Computed values

Within sX-LDA, KCd2InSe4 (space group I-42m) is found to have a V/N of 30.0 Å³ per atom.